Relaxed structures from a DFT study of these cases, among others:
- a bilayer of PtSSe (Se-Pt-S from the bottom) on ZrS2 in AbC AcB stacking; sites lettered from the bottom, anions in capitals, strained to a common lattice
- a bilayer of PtSSe (Se-Pt-S from the bottom) on ZrS2 in AbC BaC stacking; sites lettered from the bottom, anions in capitals, strained to a common lattice
- a bilayer of PtSSe (Se-Pt-S from the bottom) on ZrS2 midway between AbC AcB and AbC BaC stacking; sites lettered from the bottom, anions in capitals, strained to a common lattice
- a bilayer of PtSSe (Se-Pt-S from the bottom) on ZrS2 in AbC CbA stacking; sites lettered from the bottom, anions in capitals, strained to a common lattice
- a bilayer of PtSSe (Se-Pt-S from the bottom) on ZrS2 sliding from AbC AcB to AbC BaC stacking; sites lettered from the bottom, anions in capitals, strained to a common lattice
- a bilayer of PtSSe (Se-Pt-S from the bottom) on ZrS2 with its upper layer shifted 1/6 of the cell's long diagonal from AbC CbA stacking; sites lettered from the bottom, anions in capitals, strained to a common lattice
- a bilayer of PtSSe (Se-Pt-S from the bottom) on ZrS2 with its upper layer shifted 5/12 of the cell's long diagonal from AbC CbA stacking; sites lettered from the bottom, anions in capitals, strained to a common lattice
- a bilayer of PtSSe (Se-Pt-S from the bottom) on ZrS2 with its upper layer shifted 7/12 of the cell's long diagonal from AbC CbA stacking; sites lettered from the bottom, anions in capitals, strained to a common lattice

They can include metastable forms, forms that only their symmetry keeps from distorting, and reference structures, such as a clean host or a free molecule. Many lattices were held, and may come from another functional.

A free-standing sheet (1 Pt, 3 S, 1 Se and 1 Zr atoms), relaxed in r2SCAN+rVV10:
6
Lattice="3.152 -1.8198 0 3.152 1.8198 0 0 0 23" pbc="T T F"
S 0 0 6.937
Zr 2.101 0 8.397
S 4.203 0 9.856
Se 4.203 0 13.521
Pt 2.101 0 14.853
S 0 0 16.063

A free-standing sheet (1 Pt, 3 S, 1 Se and 1 Zr atoms), relaxed in r2SCAN+rVV10 with the layers' lateral shift held:
6
Lattice="3.152 -1.8198 0 3.152 1.8198 0 0 0 23" pbc="T T F"
S 0.001 0 7.062
Zr 2.104 0 8.522
S 4.199 0 9.982
Se 5.256 0 13.396
Pt 3.151 0 14.727
S 1.05 0 15.937

A free-standing sheet (1 Pt, 3 S, 1 Se and 1 Zr atoms), relaxed in r2SCAN+rVV10:
6
Lattice="3.152 -1.8198 0 3.152 1.8198 0 0 0 23" pbc="T T F"
S 0 0 7.226
Zr 2.101 0 8.685
S 4.203 0 10.148
Se 0 0 13.232
Pt 4.203 0 14.562
S 2.101 0 15.773

A free-standing sheet (1 Pt, 3 S, 1 Se and 1 Zr atoms), relaxed in r2SCAN+rVV10 with the layers' lateral shift held:
6
Lattice="3.152 -1.8198 0 3.152 1.8198 0 0 0 23" pbc="T T F"
S 6.303 0 7.199
Zr 2.101 0 8.658
S 4.204 0 10.12
Se 0.524 0 13.26
Pt 4.728 0 14.59
S 2.628 0 15.801

A free-standing sheet (1 Pt, 3 S, 1 Se and 1 Zr atoms), relaxed in r2SCAN+rVV10 with the layers' lateral shift held:
6
Lattice="3.152 -1.8198 0 3.152 1.8198 0 0 0 23" pbc="T T F"
S 0 0 7.166
Zr 2.101 0 8.625
S 4.203 0 10.087
Se 1.051 0 13.293
Pt 5.253 0 14.623
S 3.153 0 15.834

A free-standing sheet (1 Pt, 3 S, 1 Se and 1 Zr atoms), relaxed in r2SCAN+rVV10 with the layers' lateral shift held:
6
Lattice="3.152 -1.8198 0 3.152 1.8198 0 0 0 23" pbc="T T F"
S 0 0 7.173
Zr 2.102 0 8.632
S 4.202 0 10.094
Se 1.577 0 13.286
Pt 5.778 0 14.615
S 3.677 0 15.827

A free-standing sheet (1 Pt, 3 S, 1 Se and 1 Zr atoms), relaxed in r2SCAN+rVV10:
6
Lattice="3.152 -1.8198 0 3.152 1.8198 0 0 0 23" pbc="T T F"
S 0 0 7.194
Zr 2.101 0 8.652
S 4.203 0 10.114
Se 2.101 0 13.266
Pt 0 0 14.595
S 4.203 0 15.806

A free-standing sheet (1 Pt, 3 S, 1 Se and 1 Zr atoms), relaxed in r2SCAN+rVV10 with the layers' lateral shift held:
6
Lattice="3.152 -1.8198 0 3.152 1.8198 0 0 0 23" pbc="T T F"
S 0 0 7.052
Zr 2.099 0 8.512
S 4.205 0 9.972
Se 3.15 0 13.406
Pt 1.052 0 14.738
S 5.254 0 15.948

A free-standing sheet (1 Pt, 3 S, 1 Se and 1 Zr atoms), relaxed in rev-vdW-DF2:
6
Lattice="3.1549 -1.8215 0 3.1549 1.8215 0 0 0 23" pbc="T T F"
S 0 0 6.972
Zr 2.103 0 8.437
S 4.206 0 9.902
Se 4.206 0 13.458
Pt 2.103 0 14.809
S 0 0 16.027

A free-standing sheet (1 Pt, 3 S, 1 Se and 1 Zr atoms), relaxed in rev-vdW-DF2 with the layers' lateral shift held:
6
Lattice="3.1549 -1.8215 0 3.1549 1.8215 0 0 0 23" pbc="T T F"
S 0.001 0 7.092
Zr 2.106 0 8.556
S 4.204 0 10.023
Se 5.26 0 13.339
Pt 3.154 0 14.689
S 1.051 0 15.908

A free-standing sheet (1 Pt, 3 S, 1 Se and 1 Zr atoms), relaxed in rev-vdW-DF2:
6
Lattice="3.1549 -1.8215 0 3.1549 1.8215 0 0 0 23" pbc="T T F"
S 0 0 7.254
Zr 2.103 0 8.717
S 4.206 0 10.188
Se 0 0 13.177
Pt 4.206 0 14.526
S 2.103 0 15.745

A free-standing sheet (1 Pt, 3 S, 1 Se and 1 Zr atoms), relaxed in rev-vdW-DF2 with the layers' lateral shift held:
6
Lattice="3.1549 -1.8215 0 3.1549 1.8215 0 0 0 23" pbc="T T F"
S -0.001 0 7.223
Zr 2.103 0 8.687
S 4.208 0 10.157
Se 0.525 0 13.208
Pt 4.732 0 14.557
S 2.63 0 15.776

A free-standing sheet (1 Pt, 3 S, 1 Se and 1 Zr atoms), relaxed in rev-vdW-DF2 with the layers' lateral shift held:
6
Lattice="3.1549 -1.8215 0 3.1549 1.8215 0 0 0 23" pbc="T T F"
S 0 0 7.193
Zr 2.103 0 8.656
S 4.207 0 10.126
Se 1.052 0 13.238
Pt 5.257 0 14.587
S 3.156 0 15.806

A free-standing sheet (1 Pt, 3 S, 1 Se and 1 Zr atoms), relaxed in rev-vdW-DF2 with the layers' lateral shift held:
6
Lattice="3.1549 -1.8215 0 3.1549 1.8215 0 0 0 23" pbc="T T F"
S 0 0 7.2
Zr 2.104 0 8.663
S 4.205 0 10.133
Se 1.578 0 13.232
Pt 5.783 0 14.579
S 3.681 0 15.799

A free-standing sheet (1 Pt, 3 S, 1 Se and 1 Zr atoms), relaxed in rev-vdW-DF2:
6
Lattice="3.1549 -1.8215 0 3.1549 1.8215 0 0 0 23" pbc="T T F"
S 0 0 7.22
Zr 2.103 0 8.683
S 4.206 0 10.153
Se 2.103 0 13.212
Pt 0 0 14.559
S 4.206 0 15.78

A free-standing sheet (1 Pt, 3 S, 1 Se and 1 Zr atoms), relaxed in rev-vdW-DF2 with the layers' lateral shift held:
6
Lattice="3.1549 -1.8215 0 3.1549 1.8215 0 0 0 23" pbc="T T F"
S 0 0 7.081
Zr 2.101 0 8.546
S 4.209 0 10.013
Se 3.153 0 13.35
Pt 1.053 0 14.699
S 5.258 0 15.918

A free-standing sheet (1 Pt, 3 S, 1 Se and 1 Zr atoms), relaxed in optB86b-vdW:
6
Lattice="3.1516 -1.8196 0 3.1516 1.8196 0 0 0 23" pbc="T T F"
S 0 0 6.969
Zr 2.101 0 8.436
S 4.202 0 9.903
Se 4.202 0 13.458
Pt 2.101 0 14.811
S 0 0 16.03

A free-standing sheet (1 Pt, 3 S, 1 Se and 1 Zr atoms), relaxed in optB86b-vdW with the layers' lateral shift held:
6
Lattice="3.1516 -1.8196 0 3.1516 1.8196 0 0 0 23" pbc="T T F"
S 0.001 0 7.087
Zr 2.103 0 8.554
S 4.199 0 10.022
Se 5.255 0 13.34
Pt 3.15 0 14.692
S 1.05 0 15.912

A free-standing sheet (1 Pt, 3 S, 1 Se and 1 Zr atoms), relaxed in optB86b-vdW:
6
Lattice="3.1516 -1.8196 0 3.1516 1.8196 0 0 0 23" pbc="T T F"
S 0 0 7.246
Zr 2.101 0 8.711
S 4.202 0 10.184
Se 0 0 13.181
Pt 4.202 0 14.532
S 2.101 0 15.752

A free-standing sheet (1 Pt, 3 S, 1 Se and 1 Zr atoms), relaxed in optB86b-vdW with the layers' lateral shift held:
6
Lattice="3.1516 -1.8196 0 3.1516 1.8196 0 0 0 23" pbc="T T F"
S -0.001 0 7.218
Zr 2.1 0 8.683
S 4.203 0 10.155
Se 0.524 0 13.21
Pt 4.728 0 14.56
S 2.627 0 15.781

A free-standing sheet (1 Pt, 3 S, 1 Se and 1 Zr atoms), relaxed in optB86b-vdW with the layers' lateral shift held:
6
Lattice="3.1516 -1.8196 0 3.1516 1.8196 0 0 0 23" pbc="T T F"
S 0 0 7.188
Zr 2.101 0 8.653
S 4.202 0 10.124
Se 1.05 0 13.24
Pt 5.252 0 14.59
S 3.152 0 15.811

A free-standing sheet (1 Pt, 3 S, 1 Se and 1 Zr atoms), relaxed in optB86b-vdW with the layers' lateral shift held:
6
Lattice="3.1516 -1.8196 0 3.1516 1.8196 0 0 0 23" pbc="T T F"
S 0 0 7.195
Zr 2.102 0 8.659
S 4.201 0 10.131
Se 1.577 0 13.234
Pt 5.777 0 14.583
S 3.677 0 15.805

A free-standing sheet (1 Pt, 3 S, 1 Se and 1 Zr atoms), relaxed in optB86b-vdW:
6
Lattice="3.1516 -1.8196 0 3.1516 1.8196 0 0 0 23" pbc="T T F"
S 0 0 7.214
Zr 2.101 0 8.678
S 4.202 0 10.15
Se 2.101 0 13.215
Pt 0 0 14.563
S 4.202 0 15.785

A free-standing sheet (1 Pt, 3 S, 1 Se and 1 Zr atoms), relaxed in optB86b-vdW with the layers' lateral shift held:
6
Lattice="3.1516 -1.8196 0 3.1516 1.8196 0 0 0 23" pbc="T T F"
S -0.001 0 7.077
Zr 2.099 0 8.543
S 4.205 0 10.012
Se 3.15 0 13.351
Pt 1.052 0 14.702
S 5.253 0 15.922

A free-standing sheet (1 Pt, 3 S, 1 Se and 1 Zr atoms), relaxed in LDA:
6
Lattice="3.1189 -1.8007 0 3.1189 1.8007 0 0 0 23" pbc="T T F"
S 0 0 7.071
Zr 2.079 0 8.52
S 4.159 0 9.969
Se 4.159 0 13.416
Pt 2.079 0 14.741
S 0 0 15.928

A free-standing sheet (1 Pt, 3 S, 1 Se and 1 Zr atoms), relaxed in LDA with the layers' lateral shift held:
6
Lattice="3.1189 -1.8007 0 3.1189 1.8007 0 0 0 23" pbc="T T F"
S 0 0 7.195
Zr 2.08 0 8.643
S 4.157 0 10.096
Se 5.199 0 13.292
Pt 3.118 0 14.616
S 1.04 0 15.803

A free-standing sheet (1 Pt, 3 S, 1 Se and 1 Zr atoms), relaxed in LDA:
6
Lattice="3.1189 -1.8007 0 3.1189 1.8007 0 0 0 23" pbc="T T F"
S 0 0 7.364
Zr 2.079 0 8.81
S 4.159 0 10.27
Se 0 0 13.122
Pt 4.159 0 14.446
S 2.079 0 15.634

A free-standing sheet (1 Pt, 3 S, 1 Se and 1 Zr atoms), relaxed in LDA with the layers' lateral shift held:
6
Lattice="3.1189 -1.8007 0 3.1189 1.8007 0 0 0 23" pbc="T T F"
S 0 0 7.336
Zr 2.079 0 8.782
S 4.159 0 10.24
Se 0.519 0 13.15
Pt 4.678 0 14.474
S 2.6 0 15.662

A free-standing sheet (1 Pt, 3 S, 1 Se and 1 Zr atoms), relaxed in LDA with the layers' lateral shift held:
6
Lattice="3.1189 -1.8007 0 3.1189 1.8007 0 0 0 23" pbc="T T F"
S 0 0 7.302
Zr 2.079 0 8.748
S 4.159 0 10.205
Se 1.039 0 13.185
Pt 5.198 0 14.508
S 3.12 0 15.697

A free-standing sheet (1 Pt, 3 S, 1 Se and 1 Zr atoms), relaxed in LDA with the layers' lateral shift held:
6
Lattice="3.1189 -1.8007 0 3.1189 1.8007 0 0 0 23" pbc="T T F"
S 0 0 7.308
Zr 2.08 0 8.753
S 4.158 0 10.21
Se 1.56 0 13.18
Pt 5.717 0 14.502
S 3.639 0 15.691

A free-standing sheet (1 Pt, 3 S, 1 Se and 1 Zr atoms), relaxed in LDA:
6
Lattice="3.1189 -1.8007 0 3.1189 1.8007 0 0 0 23" pbc="T T F"
S 0 0 7.331
Zr 2.079 0 8.775
S 4.159 0 10.233
Se 2.079 0 13.158
Pt 0 0 14.479
S 4.159 0 15.669

A free-standing sheet (1 Pt, 3 S, 1 Se and 1 Zr atoms), relaxed in LDA with the layers' lateral shift held:
6
Lattice="3.1189 -1.8007 0 3.1189 1.8007 0 0 0 23" pbc="T T F"
S 0 0 7.182
Zr 2.079 0 8.629
S 4.159 0 10.082
Se 3.118 0 13.306
Pt 1.041 0 14.63
S 5.197 0 15.817

A free-standing sheet (1 Pt, 3 S, 1 Se and 1 Zr atoms), relaxed in r2SCAN+rVV10 with the layers' lateral shift held:
6
Lattice="3.152 -1.8198 0 3.152 1.8198 0 0 0 23" pbc="T T F"
S 3.152 1.818 7.123
Zr 2.101 -0.002 8.582
S 4.203 0.003 10.043
Se 1.051 0.452 13.336
Pt 5.253 0.457 14.667
S 3.152 0.456 15.877
